crystal	case	method	remark	¹⁷O C_Q [MHz]
low-density amorphous structure of InGaZnO₄ at 5.24 grams per cubic centimetre	O atom (bonded to 4 In and 1 Zn; to 4 In without the defect; 2.81 Å from the defect) at an O vacancy holding one H (charge -1; as H on metal; the missing O was bonded to 1 In and 2 Zn; nearest metals Zn at 1.9 Å, In at 2.4 Å, Zn at 2.8 Å, Ga at 3.2 Å and Ga at 3.4 Å)	LAK on r2SCAN geometries	such values missed their lab check; a learned potential made the glass; metals trap two of the electrons, and in HSE06 such forms are almost never as stable as charge +1	1.07